First-principles data

* potassium aluminum titanium oxide (KAlTiO4) [P-3]: r²SCAN density 2.74 g/cc, formation energy with respect to competing phases 23 meV atom⁻¹, cohesive energy 5.96 eV per atom
* Sc-Fe-Al compound ScFe4Al8 [I4/mmm]: GGA-PBE density 4.35 g/cc, formation energy with respect to competing phases -32 meV atom⁻¹, cohesive energy 4.36 eV per atom, total density of states (TDOS) at E_F 0.48 per eV per atom
* MnSb2F12 [P-1]: r²SCAN+rVV10 density 4.39 g/cc, formation energy with respect to competing phases -31 meV atom⁻¹, cohesive energy 3.92 eV per atom
* zirconium tungsten telluride (ZrWTe) [P4/nmm]: r²SCAN+rVV10 density 10.15 g/cc, cohesive energy 5.98 eV per atom, total density of states (TDOS) at E_F 0.283 per eV per atom
* RuO(AsO4) [P4/n]: r²SCAN density 5.43 g/cc, cohesive energy 4.43 eV per atom
* BaAgMnV2O8 [Cm]: r²SCAN+U density 4.65 g/cc, formation energy with respect to competing phases 21 meV atom⁻¹
* KAlMo2O8 (potassium aluminium molybdate) [P-3m1]: r²SCAN+rVV10 density 3.51 g/cc, cohesive energy 5.74 eV per atom; vs observed: density 3.4 g/cm³ (X-ray density)
* rubidium scandium titanium oxide (RbScTiO4) [P21/m]: r²SCAN+rVV10 density 3.76 g/cc, formation energy with respect to competing phases 47 meV atom⁻¹, cohesive energy 6.30 eV per atom
* barium rhenium oxide (Ba3Re2O9) [R-3m]: GGA-PBE density 7.71 g/cc, formation energy with respect to competing phases -7 meV atom⁻¹, cohesive energy 5.82 eV per atom, total density of states (TDOS) at E_F 0.40 per eV per atom
* holmium silver selenide (HoAgSe2) [R-3m]: r²SCAN density 5.96 g/cc, formation energy with respect to competing phases 79 meV atom⁻¹; vs observed: HoAgSe2 (tetragonal, AgYbS2 type, I41md): density 7.42 g/cm³ (X-ray)
* sanbornite (barium disilicate): r²SCAN density 3.76 g/cc, formation energy with respect to competing phases -8 meV atom⁻¹, cohesive energy 6.37 eV per atom; vs observed: density 3.7 g/cm³ (orthorhombic, 298 K)
* MgTi2O4 [Fd-3m]: r²SCAN density 4.01 g/cc, formation energy with respect to competing phases 23 meV atom⁻¹, cohesive energy 6.30 eV per atom, total density of states (TDOS) at E_F 0.48 per eV per atom; vs observed: density 4.05 g/cm³ (spinel, pycnometry)